Simulation summary

Q: What does HSE06 on r²SCAN geometries give for a Zn atom (neighbours O at 1.86, 1.95, 1.99 and 2.15 Å; nearest metal In at 2.77 Å; 4.16 Å from the defect) at an O vacancy holding one H (charge 0; as H on metal; the missing O was bonded to 2 In and 1 Ga; nearest metals Ga at 1.7 Å, In at 1.9 Å, Ga at 3.3 Å, In at 3.4 Å and Zn at 3.7 Å) in amorphous InGaZnO4 of low density (4.75 g/cm³) (remark: a learned potential made the glass; this form is never the stable one in HSE06)?
A: The net s spin on the atom (in its PAW sphere) is 0.001 electrons, the net p spin on the atom (in its PAW sphere) is 0.000 electrons and the net d spin on the atom (in its PAW sphere) is 0.000 electrons.